With PET-OMAD-S (machine-learned potential), we obtain for 4H-SiC (P63mc) a κl,avg (300 K) of 406.6 W/m·K, a κph(300 K) perpendicular to the c axis of 438.7 W/m·K, a c-axis κ_lat at 300 K of 342.3 W/m·K and an isotopically pure lattice thermal conductivity κ_pure at 300 K, averaged over x, y and z of 458.0 W/m·K. When SiC (P63mc) is measured, the thermal conductivity is 4.9 W/(cm K), or 490 W/(m K) (4H, 300 K), the thermal conductivity is 4.8 W/(cm K) (4H, single crystal, 5e+15 carriers per cm³, in the basal plane, 298 K, n-type, steady-state temperature difference) and the thermal conductivity is 324 W/(m K) (4H, single crystal, along c, 300 K, semi-insulating). Calculations on Al2 In1 P3 (I-4m2, No. 119) with PET-OMAD-S (machine-learned potential) yield a κl,avg (300 K) of 27.80 W/m·K, a κph(300 K) perpendicular to the c axis of 32.63 W/m·K and an isotopically pure lattice thermal conductivity κ_pure at 300 K, averaged over x, y and z of 27.86 W/m·K.